Computed values

compound & symmetry & method & average volume per atom [Å³ per atom] \\
\hline
Ni2FeMn & P4/mmm, no. 123 & MACE-MPA-0 (machine-learned potential) & 12 \\